Computed values

LuBiO<sub>2</sub> (R-3m) was studied in SevenNet-l3i5 (machine-learned potential), where its bulk modulus equals 106 GPa.

Within DFT-PBEsol, BaAgNaSe<sub>2</sub> (Cmme) is found to have a bulk modulus of 38 GPa.

Co<sub>2</sub>O<sub>3</sub> (Ia-3) was studied in SevenNet-0 (machine-learned potential), where its bulk modulus equals 58 GPa.

Within MACE-MPA-0+D3(BJ) (machine-learned potential), Bi4As2Se3 (P-3m1) is found to have a bulk modulus of 43 GPa.

TiSn<sub>2</sub> (Fddd) was studied in PET-OMat-S (machine-learned potential), where its bulk modulus equals 64 GPa.

AuRhSe<sub>2</sub> (P6<sub>3</sub>/mmc) was studied in SevenNet-0 (machine-learned potential), where its bulk modulus equals 87 GPa.

Within DFT-r2SCAN, Sr2CoH5 (I4mm) (on the lattice of Sr2IrH5) is found to have a bulk modulus of 33 GPa.

Within DFT-r2SCAN, Cr<sub>3</sub>Au (Pm-3n) (at the lattice parameters of V<sub>3</sub>Au) is found to have a bulk modulus of 159 GPa.